## the gas-phase ion-pair formation e⁻ + WO2S → WOS⁺ + O⁻ + e⁻
ωB97M-V//ωB97X-D3(BJ) results
remark: not checked against measurements
thermochemical threshold energy at 0 K: 13.16 eV